PBEsol on HSE06 geometries run on Si, nearest-neighbor Al_Si–Ga_Si pair, charge -1, spin 1/2, about C3v symmetry, nucleus: Si with 4 Si at 2.35 to 2.36 Å, 7.85 Å from the atom with the most spin, mean of 3 alike finished: N↑ − N↓ in the atom's Voronoi cell = 0.010 electrons